formula  space group  case  functional  remark  result
bare Ru(0001)  -  reaction Hf(OiPr)4 → Hf(OiPr)3* + OiPr* (Hf(OiPr)4 = tetraisopropoxohafnium), 1.57 nm² cell  rev-vdW-DF2//r2SCAN+rVV10  r2SCAN+rVV10 missed its lab check on barriers; the saddle may be that of another motion  E<sub>a</sub> from the adsorbed state 0.53 eV; TS energy relative to separated reactants -2.18 eV
alpha-Al<sub>2</sub>O<sub>3</sub>  R-3c, no. 167  (H<sub>i</sub>–V<sub>O</sub>) defect complex, charge +1, C2 symmetry, atom: the defect's H, with 4 Al as neighbours  r2SCAN  the H fills the vacancy  highest local vibrational mode (LVM) frequency with only this atom allowed to move 1237 1/cm; single-atom vibrational frequency along the axis of intermediate stiffness with all other atoms frozen 1107 1/cm; Einstein-oscillator wavenumber ν̃_E for one atom vibrating along its axis of smallest force constant in an otherwise rigid lattice 957 1/cm
bare RuAl(110)  -  N atom (in N2; bonded to N, and to Ru of the surface) of reacted N2O (split into N2 (on Ru) and O (on Al and Ru)), coverage 1.00 per nm²  r2SCAN on r2SCAN+rVV10 geometries  other products may be lower  ground-state partial charge on N from Bader analysis -0.56 e; N Bader charge (core-hole state, incl. hole charge) -0.80 e; adsorbate's uptake of Bader electrons in response to core ionisation (overstates the charge transfer) 0.91
aqueous conversion of [Zn(C2H4NO2)(H2O)4]⁺ (octahedral, singlet, ligand bound by 1 amine N and 1 carboxyl O) to [Zn(C2H4NO2)(H2O)3]⁺ (trigonal bipyramidal, singlet, ligand bound by 1 amine N and 1 carboxyl O)  -  balanced by liquid water; ligand, in any protonation state: glycinate  ωB97M-V/SMD//B3LYP-D4 with no outer waters  not checked against measurements  standard Gibbs energy difference (products − reactants) at 25 °C 5.0 kJ/mol
breaking of the Al-O bond in a cluster model of Al<sub>2</sub>O<sub>3</sub>, Al(OH)<sub>2</sub>(H<sub>2</sub>O)-OAl(OH)<sub>2</sub>(H<sub>2</sub>O), on reaction with OH⁻ in the aqueous phase  -  3 further explicit waters, etchant at 1 mol/L, hydrolysis  ωB97M-V/SMD//B3LYP-D4  this method missed its lab check; the metal has fewer neighbors than in many solids, so may react far more easily than its film; the metal may hold too few waters; ωB97M-V's barriers on metals are below measured ones; forms with a further bridge, which can be much lower, were left out  largest free energy barrier at 25 °C measured from the reactants or any preceding minimum 28.9 kJ/mol; log10 of the Eyring rate constant per bond (s⁻¹) at 25 °C and 1 M etchant 7.7
clean (111)-oriented platinum surface  -  one impact of a neutral 14.3 eV Xe atom, incident at 45° from the normal, on a line that passes 1.09 Å from Pt at the top and 1.00 Å from Pt at the top, slab at 0 K, depths below the host's highest atom, negative above it  r2SCAN molecular dynamics  one trajectory, not a mean  slab kinetic energy at 317.7 fs 2.63 eV
H-covered Si0.5Ge0.5(001)-2×1, strained to the lattice of Si (−2.0%)  -  reaction Si3H8(g) + H* → SiH3* + Si2H6(g) (exchange with a surface group; the molecule's Si atom gives one of its own H atoms to the leaving group, and takes the surface's) at a surface Si atom, 2.36 nm² cell  RPBE//r2SCAN+rVV10  not checked against measurements; one random arrangement of the alloy  pre-reaction adsorption energy, negative when bound 0.44 eV; reaction energy with both reactants and products at infinite separation -0.08 eV; ΔE<sub>rxn</sub> from the separated reactants to the adsorbed products, prior to desorption 0.16 eV; desorption energy E<sub>des</sub> (gaseous product) -0.23 eV
Ir  Fm-3m, no. 225  60° dislocation with Burgers vector 1/2⟨110⟩, Burgers vector 1/2⟨110⟩, line along ⟨110⟩, glide plane (111), dipole array with cores 24 Å apart  r2SCAN on PBEsol geometries  not checked against measurements  line energy of the dislocation, sum of core energy and elastic strain energy 2.098 eV/Å
gas-phase dissociation MgCl(NHMe)⁻ → Mg(NHMe)⁻ + Cl  -  -  ωB97M-V//ωB97X-D3(BJ)  not checked against measurements  D(0 K) 4.37 eV
amorphous In-Ga-Zn oxide (In:Ga:Zn = 1:1:4)  -  Ga atom (bonded to 4 O; 3.06 Å from the defect) at an O vacancy holding one H (charge -1; as H on metal; the missing O was bonded to 1 In and 2 Zn; nearest metals Zn at 1.9 Å, Zn at 1.9 Å, In at 2.5 Å, Zn at 3.0 Å and Ga at 3.1 Å)  r2SCAN  such values missed their lab check; a learned potential made the glass; metals trap two of the electrons, and in HSE06 such forms are almost never as stable as charge +1; includes a lasting rearrangement of the glass  nuclear quadrupole coupling constant C_Q of ⁷¹Ga 21.9 MHz; η<sub>Q</sub> 0.37
hydroxylated HfO<sub>2</sub> (monoclinic) (-111), 2.3 terminal + 2.3 bridging OH/nm^2  -  reaction O-H* + SiMe3(OEt) → O-SiMe3* + EtOH (first ligand exchange), 1.31 nm² cell  rev-vdW-DF2//r2SCAN+rVV10  r2SCAN+rVV10 missed its lab check on barriers; a higher saddle may lie on the way; other bonds change too  barrier height with respect to an intermediate 0.80 eV; transition state energy with respect to the isolated reactants -0.29 eV; E<sub>a</sub>,rev (from an intermediate) 0.69 eV; effective energy barrier including the desorption step (largest climb from any state to any later state) 0.89 eV
clean Ru(0001) vs. methylated amorphous SiO<sub>2</sub> as a proxy for SiOCH, with Si-CH<sub>3</sub> and OH densities of 2.8 and 1.4 nm⁻²  -  initial uptake of tricarbonyl(trimethylenemethane)ruthenium after the inhibitor benzaldehyde (100 Pa; a layer with a one-molecule gap in each cell wherever it stays), precursor at 10 Pa  transition-state theory on rev-vdW-DF2//r2SCAN+rVV10 (no better than guessing on published processes)  this method missed its lab check on sticking probabilities; first steps on ideal surfaces, not a film's selectivity; one patch of a glass that a learned potential made; the slab may have a lower form; this approach missed its lab check on selectivity; uptake on Ru(0001) may be too high; uptake on SiOCH is rough  log10 uptake rate on Ru(0001) minus log10 uptake rate on SiOCH at 150 °C 7.1
SiH<sub>2</sub>(ads) → SiH(ads) + H(ads) on NiSi(010) (Ni/Si termination, b < a < c)  -  -  RPBE//rev-vdW-DF2  not checked against measurements  reaction energy E<sub>rxn</sub>, non-interacting separate adsorbates -0.17 eV
NiSi<sub>2</sub>(223) surface  -  fluorite structure, unreconstructed, terrace ending in a whole Si-Ni-Si layer, vicinal to (111), third lowest-energy edge termination in PBEsol at midway chemical potentials, whose least coordinated atom is Ni with 4 neighbours, with 1 fewer Si atom per period than the crystal and its terraces would have  r2SCAN+rVV10 on rescaled PBEsol geometries  not checked against measurements  surface energy (chemical potentials midway between the pure elements' limits) 1.61 J m-2
reaction MoO2(CH3C(O)CHC(CH2)O)(acac)* → MoO2(acac)* + CH3C(O)CHC(CH2)O* on Mo(111)  -  acac: acetylacetonate  harmonic transition-state theory on r2SCAN+rVV10//rev-vdW-DF2  the same calculation in rev-vdW-DF2 missed its lab check on barriers  log10 of the forward rate constant in s⁻¹ at 200 °C 7.3; log10 of the forward rate constant in s⁻¹ at 300 °C 8.4; log10 of the forward rate constant in s⁻¹ at 400 °C 9.2; log10 of the reverse rate constant in s⁻¹ at 300 °C, per site at unit coverages 4.5
gas-phase reaction Hf(CH3O)3Cp + Si(OH)(CH3)(OSiH3)2 → Hf(OSi(CH3)(OSiH3)2)(CH3O)3 + CpH  -  second reactant: a molecular model of a silanol beside a methyl; surface modeled: a low-k organosilicate  transition-state theory with Eckart tunneling on r2SCAN-D4//ωB97X-D3(BJ)  not checked against measurements; another of the model's groups binds in the highest saddle, which may lie too low  log₁₀[k<sub>∞</sub>(100 °C)/(cm³ molec⁻¹ s⁻¹)] -19.9; log₁₀[k<sub>∞</sub>(200 °C)/(cm³ molec⁻¹ s⁻¹)] -19.6; log₁₀[k<sub>∞</sub>(300 °C)/(cm³ molec⁻¹ s⁻¹)] -19.4; log₁₀[k<sub>∞</sub>(400 °C)/(cm³ molec⁻¹ s⁻¹)] -19.2